| Formula | System | Theory | Remark | Change in the ferromagnetic slab's spin moment on coating [μB per molecule] |
|---|---|---|---|---|
| bare Ni(111) | ordered monolayer of the thiol C11H22S (R-SH → RS* + ½ H2, R = undec-10-enyl), 3.85 molecules per nm², 1 per cell | optB88-vdW on rev-vdW-DF2 geometries | not checked against measurements; uncertain by about 0.2 μB | -0.3 |